Simulation summary

[DFT-PBE] yuanjiangite (AuSn), (10-10) slab, 15.0-Å-thick slab (remark: doubtful: it includes the strain energy of another functional's geometry): surface energy σ = 0.53 J/m²
[DFT-PBE] (100)-oriented intermetallic PtAu₅ surface [C2/m, monoclinic], 21.2-Å-thick slab: surface energy σ = 0.78 J/m²
[DFT (LDA)] RuCoSi₂ (ruthenium cobalt silicide) [P2₁, monoclinic], (100) slab, 9.2-Å-thick slab (remark: doubtful: it includes the strain energy of another functional's geometry): surface energy σ = 2.92 J/m²
[DFT-PBEsol] Ga2AlN3 [P3m1], (11-20) surface, 6.3 Å film: surface energy σ = 2.07 J/m²
[DFT-PBE] Ca4CTeI2 [C2/m], (010) surface, 8.3 Å film: surface energy σ = 0.42 J/m²
[DFT (LDA)] (110)-oriented intermetallic CoAl₇ surface [P2/m, monoclinic], 4.8-Å-thick slab (remark: doubtful: it includes the strain energy of another functional's geometry): surface energy σ = 0.86 J/m²
[DFT-PBE] Ir3Rh [I4/mmm], (100) surface, 7.6 Å film (remark: doubtful: it includes the strain energy of another functional's geometry): surface energy σ = 2.80 J/m²
[PET-OMat-S (machine-learned potential)] (11-20)-oriented B4 magnesium selenide surface, 4.2-Å-thick slab: surface energy σ = 0.36 J/m²
[DFT-PBE] Au (gold) [Fm-3m, cubic], (001) slab, 12.4-Å-thick slab (remark: doubtful: it includes the strain energy of another functional's geometry): surface energy σ = 0.86 J/m² [measured: Au (Fm-3m): mean surface energy 1.39 J/m² (at the melting point)]
[DFT-PBE] (100)-oriented ordered Zr₀.₅Ti₀.₅O₂ surface [I-4m2, tetragonal], 7.8-Å-thick slab: surface energy σ = 0.59 J/m²
[LDA (VWN)] NiSi (nickel monosilicide) [Pmmn, orthorhombic], (010) slab, 4.9-Å-thick slab (remark: doubtful: it includes the strain energy of another functional's geometry): surface energy σ = 2.07 J/m²
[PET-OMAD-S (machine-learned potential)] (100)-oriented elemental gallium-I surface, 6.8-Å-thick slab: surface energy σ = 0.57 J/m² [measured: Ga (Cmce): mean surface energy 0.767 J/m² (283 to 293 K)]
[PET-OMat-S (machine-learned potential)] InGa₂Sb₃ (indium gallium antimonide) [P3m1, trigonal], (11-20) slab, 8.8-Å-thick slab: surface energy σ = 0.38 J/m²
[PET-OMAD-S (machine-learned potential)] CuAl₂ (copper dialuminide) [Cmmm, orthorhombic], (010) slab, 17.4-Å-thick slab: surface energy σ = 1.20 J/m²
[DFT-PBE] RhO₂ (rhodium(IV) oxide) [P4₂/mnm, tetragonal], (100) slab, 11.2-Å-thick slab (remark: doubtful: it includes the strain energy of another functional's geometry): surface energy σ = 1.45 J/m²
[r2SCAN+rVV10] (110)-oriented ordered K₀.₅Rb₀.₅Au surface [Fm-3m, cubic], 5.8-Å-thick slab (remark: doubtful: it includes the strain energy of another functional's geometry): surface energy σ = 0.28 J/m²